{"formula": "Si–O bond cleavage in Si(OH)3-OSi(CH3)3 (silylated oxide or low-k film cluster model) by OH⁻ in aqueous solution", "case": "associative attack at 1 molar etchant, with 3 more water molecules included explicitly", "xc": "ωB97M-V/SMD//B3LYP-D4", "remark": "this method missed its lab check", "electronic energy of the reactant complex relative to the separated reactants [kJ/mol]": -89.7, "electronic energy of the first transition state relative to the separated reactants (Si-O forms) [kJ/mol]": -38.7, "electronic energy of the intermediate relative to the separated reactants (adduct) [kJ/mol]": -65.6, "electronic energy of the second transition state relative to the separated reactants (Si-O breaks) [kJ/mol]": -44.1, "electronic energy of the product complex relative to the separated reactants [kJ/mol]": -73.7}
{"formula": "peracetic-acid-mediated oxidation of the Si-Si bond of SiF3-Si(SiH3)(GeH3)2 (cluster model for SiGe) in water", "case": "reactants plus 3 explicit H2O, etchant conc. 1 M, multistep oxidative route", "xc": "ωB97M-V/SMD//B3LYP-D4", "remark": "this method missed its lab check", "electronic energy of the reactant complex relative to the separated reactants [kJ/mol]": -35.9, "electronic energy of the first transition state relative to the separated reactants (Si-O forms and H transfer) [kJ/mol]": -22.6, "electronic energy of the intermediate relative to the separated reactants (adduct) [kJ/mol]": -41.5, "electronic energy of the second transition state relative to the separated reactants (Si-O forms, Si-Si breaks, O-O breaks and H transfer) [kJ/mol]": -16.3, "electronic energy of the product complex relative to the separated reactants [kJ/mol]": -569.0}
{"formula": "aqueous cleavage of the Hf-O bond of Hf(OH)3-OY(OH)2(H2O) (a cluster model of doped or mixed HfO2) by acid hydrolysis with H3O⁺", "case": "hydrolysis reaction, 3 additional explicit waters, etchant concentration 1 mol/L", "xc": "ωB97M-V/SMD//B3LYP-D4", "remark": "this method missed its lab check; includes the metal's uptake of water; the metal may hold too few waters; forms with a further bridge, which can be much lower, were left out", "electronic energy of the reactant complex relative to the separated reactants [kJ/mol]": -239.0}
{"formula": "Si-C cleavage by F⁻(aq) in SiF3-C(SiH3)3 (cluster model for SiC or SiCO)", "case": "associative attack at 1 molar etchant, with 3 more water molecules included explicitly", "xc": "ωB97M-V/SMD//B3LYP-D4", "remark": "this method missed its lab check", "electronic energy of the reactant complex relative to the separated reactants [kJ/mol]": -20.0, "electronic energy of the first intermediate relative to the separated reactants (adduct) [kJ/mol]": -89.3, "electronic energy of the second transition state relative to the separated reactants (Si-O forms) [kJ/mol]": -76.9, "electronic energy of the second intermediate relative to the separated reactants (adduct) [kJ/mol]": -96.1, "electronic energy of the third intermediate relative to the separated reactants (with the bond broken and a new group on the center) [kJ/mol]": -1.6, "electronic energy of the fourth transition state relative to the separated reactants (3 H transfers) [kJ/mol]": 5.2}
{"formula": "Si(OH)3-Si(SiH3)2GeH3/H2O etch reaction (SiGe cluster model, Si-Si bond breaking, aqueous)", "case": "3 additional explicit water molecules, pure water, associative mechanism", "xc": "ωB97M-V/SMD//B3LYP-D4", "remark": "this method missed its lab check", "electronic energy of the reactant complex relative to the separated reactants [kJ/mol]": -49.5, "electronic energy of the first transition state relative to the separated reactants (Si-O forms) [kJ/mol]": -4.6, "electronic energy of the first intermediate relative to the separated reactants (adduct) [kJ/mol]": -12.4, "electronic energy of the second transition state relative to the separated reactants (Si-Si breaks) [kJ/mol]": 28.3, "electronic energy of the second intermediate relative to the separated reactants (with the bond broken and a new group on the center) [kJ/mol]": 4.0, "electronic energy of the third transition state relative to the separated reactants (H transfer) [kJ/mol]": 36.1}
{"formula": "aqueous cleavage of the Si-Si bond of SiH(OH)-SiH2 in the ring SiH(OH)(SiH2)5 (a cluster model of amorphous silicon) by F⁻", "case": "associative attack at 1 molar etchant, with 3 more water molecules included explicitly", "xc": "ωB97M-V/SMD//B3LYP-D4", "remark": "this method missed its lab check", "electronic energy of the reactant complex relative to the separated reactants [kJ/mol]": -50.6, "electronic energy of the first transition state relative to the separated reactants (Si-F forms) [kJ/mol]": -35.0, "electronic energy of the first intermediate relative to the separated reactants (adduct) [kJ/mol]": -44.8, "electronic energy of the second intermediate relative to the separated reactants (with the bond broken and a new group on the center) [kJ/mol]": -28.8, "electronic energy of the third transition state relative to the separated reactants (H transfer) [kJ/mol]": -18.6, "electronic energy of the product complex relative to the separated reactants [kJ/mol]": -118.0}
{"formula": "the aqueous cleavage of the Si-O bond of Si(OH)3-OSi(OH)3 (a cluster model of SiO2) by acid hydrolysis with H3O⁺", "case": "6 further explicit waters, etchant at 1 mol/L, associative path", "xc": "ωB97M-V/SMD//B3LYP-D4", "remark": "this method missed its lab check; probably too high, as the hydronium must stay beside the bond", "electronic energy of the reactant complex relative to the separated reactants [kJ/mol]": -68.9, "electronic energy of the first transition state relative to the separated reactants (Si-O forms) [kJ/mol]": -23.4, "electronic energy of the intermediate relative to the separated reactants (adduct) [kJ/mol]": -33.6, "electronic energy of the second transition state relative to the separated reactants (Si-O breaks and 2 H transfers) [kJ/mol]": 9.7, "electronic energy of the product complex relative to the separated reactants [kJ/mol]": -49.4}
{"formula": "aqueous-phase rupture of the Si–N linkage in Si(CH3)3-NHSiH3, a cluster mimicking SiCN, by HF2⁻ in the presence of NH4⁺", "case": "3 extra explicit H2O, [preassociated etchant] = 1 M, direct route, no adduct", "xc": "ωB97M-V/SMD//B3LYP-D4", "remark": "this method missed its lab check", "electronic energy of the reactant complex relative to the separated reactants [kJ/mol]": -37.3, "electronic energy of the transition state relative to the separated reactants (Si-F forms and Si-N breaks) [kJ/mol]": 1.0, "electronic energy of the product complex relative to the separated reactants [kJ/mol]": -66.6}
{"formula": "aqueous-phase H2SO5 oxidation of the Si(SiH3)2F-SiH3 cluster model of Si at its Si-Si bond", "case": "3 additional explicit water molecules, 1 M preassociated etchant, stepwise oxidation", "xc": "ωB97M-V/SMD//B3LYP-D4", "remark": "this method missed its lab check", "electronic energy of the reactant complex relative to the separated reactants [kJ/mol]": -30.3, "electronic energy of the intermediate relative to the separated reactants (adduct) [kJ/mol]": 22.7, "electronic energy of the second transition state relative to the separated reactants (Si-O forms, Si-Si breaks, O-O breaks and H transfer) [kJ/mol]": 46.6, "electronic energy of the product complex relative to the separated reactants [kJ/mol]": -564.5}
{"formula": "aqueous-phase reaction of OH⁻ with SiH2(SiH3)-SiH3 (Si cluster model) that breaks the Si-Si bond", "case": "associative attack at 1 molar etchant, with 2 more water molecules included explicitly", "xc": "ωB97M-V/SMD//B3LYP-D4", "remark": "this method missed its lab check", "electronic energy of the reactant complex relative to the separated reactants [kJ/mol]": -19.7, "electronic energy of the first transition state relative to the separated reactants (Si-O forms) [kJ/mol]": -21.0, "electronic energy of the first intermediate relative to the separated reactants (adduct) [kJ/mol]": -33.1, "electronic energy of the second transition state relative to the separated reactants (Si-Si breaks) [kJ/mol]": -11.3, "electronic energy of the second intermediate relative to the separated reactants (with the bond broken and a new group on the center) [kJ/mol]": -30.5, "electronic energy of the third transition state relative to the separated reactants (H transfer) [kJ/mol]": -15.6}
{"formula": "Al–P bond oxidation in AlCl2(H2O)-PH2 (AlP cluster model) by aqueous H2O2", "case": "reactants plus 3 explicit H2O, etchant conc. 1 M, multistep oxidative route", "xc": "ωB97M-V/SMD//B3LYP-D4", "remark": "this method missed its lab check; includes the metal's uptake of water; the metal may hold too few waters", "electronic energy of the reactant complex relative to the separated reactants [kJ/mol]": -69.9, "electronic energy of the first transition state relative to the separated reactants (3 H transfers) [kJ/mol]": -25.9, "electronic energy of the first intermediate relative to the separated reactants (with the bond whole and no new group other than water on the metal) [kJ/mol]": -124.8, "electronic energy of the second transition state relative to the separated reactants (Al-O forms) [kJ/mol]": -92.5, "electronic energy of the second intermediate relative to the separated reactants (with the bond whole and a new group other than water on the metal) [kJ/mol]": -110.1, "electronic energy of the third transition state relative to the separated reactants (2 H transfers) [kJ/mol]": -78.8}
{"formula": "the aqueous oxidation of the Si-Ge bond of Si(GeH3)(OH)2-GeH3 (a cluster model of SiGe) by HO2⁻", "case": "2 further explicit waters, etchant at 1 mol/L, multistep oxidation", "xc": "ωB97M-V/SMD//B3LYP-D4", "remark": "this method missed its lab check", "electronic energy of the reactant complex relative to the separated reactants [kJ/mol]": -79.5, "electronic energy of the intermediate relative to the separated reactants (adduct) [kJ/mol]": -80.4, "electronic energy of the second transition state relative to the separated reactants (Ge-O forms, Si-Ge breaks, O-O breaks and H transfer) [kJ/mol]": -53.5, "electronic energy of the product complex relative to the separated reactants [kJ/mol]": -542.2}